Computed values

Q: What does LDA give for Sr2TeO (P4/mmm) (remark: doubtful: the cell and its end members may not have kept one structure)?
A: The energy of mixing from SrO and SrTe in the Fm-3m structure is 637.8 meV/atom.

Task: estimate the rSCAN result for Sr4TeO3 (Pm-3m) (remark: doubtful: it includes the strain energy of another functional's geometry).
Answer: energy of mixing from SrO and SrTe in the Fm-3m structure 631.1 meV/atom